Task: estimate the PET-OMat-S (machine-learned potential) result for AlGa$_3$P$_3$Sb (No. 160).
Answer: shear modulus (Hill average) 38.97 GPa, Young's modulus (Hill average) 97.49 GPa, elastic constant C11 119.8 GPa, elastic constant C12 37.90 GPa, elastic constant C13 33.10 GPa and elastic constant C33 139.5 GPa

Q: What does DFT-HSE06 give for As$_4$Ga$_3$In (No. 25) (+0.5% biaxial strain in the (010) plane) (remark: without LO-TO splitting)?
A: The highest zone-center phonon frequency is 265 cm-1.

Q: What does PET-OMat-S (machine-learned potential) give for MgAs2 (P21/m)?
A: The volume is 22.7 Å³/atom.

Task: estimate the DFT-HSE06 result for Al$_4$Cu$_3$Rh (No. 229).
Answer: calculated band gap 0.00 eV